DFT results

Task: estimate the PBEsol result for neutral antisite cobalt on the vanadium sublattice in V6RhCo (space group Pm-3) (simulation box of 32 atoms).
Answer: density of states within about 0.4 eV of the Fermi energy 1.071 states/eV per atom

Q: What does PBEsol give for YNi3Cu2 (space group P6/mmm)?
A: The density of states within about 0.4 eV of the Fermi energy is 0.783 states/eV per atom.